Simulation summary

1. moncheite (platinum ditelluride): PBE+D3(BJ) lattice parameter a 4.051 Å, lattice constant c 5.086 Å, theoretical density 10.35 g/cm^3, mean distance to the closest neighbouring atom 2.705 Å [experimental value: a = 4.026, c = 5.221 Å (Cd(OH)2 type, 293 K, X-ray powder diffraction), density = 10.16 g/cm³ (moncheite)]
2. GeSi7 (#146): DFT (PBEsol) lattice parameter a 9.410 Å, lattice constant c 5.751 Å, theoretical density 3.041 g/cm^3, mean distance to the closest neighbouring atom 2.352 Å, minimum first-shell distance around Ge 2.405 Å, longest Ge bond length in the first coordination shell 2.427 Å
3. NiFe8DySi2 (#141): DFT (PBE) lattice parameter a 9.949 Å, lattice constant c 6.187 Å
4. TaTiC2 (#166), -0.5% biaxial strain in the (0001) plane: DFT (PBEsol) lattice parameter a 3.081 Å, lattice constant c 15.17 Å, theoretical density 10.10 g/cm^3, mean distance to the closest neighbouring atom 2.175 Å, minimum first-shell distance around Ti 2.168 Å, longest Ti bond length in the first coordination shell 2.168 Å